| compound | symmetry | case | method | remark | result |
|---|---|---|---|---|---|
| MgPb6S7 | P-1 | Sb_S (site 4 of 4), on 1 of 14 sublattice sites | DFT-PBEsol | - | energy of substitution 2.45 eV |
| Mg6In2N | Fm-3m | (111) surface, 20.4 Å film | DFT (r2SCAN) | - | mean distance to the closest neighbouring atom 2.370 Å; slab thickness d between the centres of the outermost atoms 18.34 Å; separation of the closest pair of atoms 2.149 Å |
| FeCoPt2 | I4/mmm | (100) slab, thickness t = 9.4 Å | BEEF-vdW | doubtful: it includes the strain energy of another functional's geometry | surface energy σ 2.13 J/m² |
| LaScRhSi2 | I-4m2 | - | DFT (r2SCAN) | - | ΔHf -0.97 eV atom⁻¹ |
| TaPdTe2 | P21/c | nanosheet, 1 layer thick | vdW-DF3-opt2 | doubtful: it includes the strain energy of another functional's geometry | ΔHf -0.22 eV atom⁻¹ |
| MgCd2Sn2Se5 | Cm | neutral V_Sn (site 2 of 2), supercell of 30 atoms | DFT-PBEsol | doubtful: it relaxed to a cell whose proportions differ from the given one's by over 8% | N(E) within ~0.4 eV of EF 0.237 states/eV per atom |
| Y2Pt3AlGe4 | P-4m2 | Pb_Ge (site 3 of 3), on 1 of 16 sublattice sites | optPBE-vdW | - | N(E) within ~0.4 eV of EF 0.310 states/eV per atom |
| double perovskite MgLa2ZrO6 | - | (010) slab, thickness t = 5.8 Å | hybrid DFT (HSE06) | - | mean distance to the closest neighbouring atom 2.072 Å; slab thickness d between the centres of the outermost atoms 4.981 Å; separation of the closest pair of atoms 1.959 Å |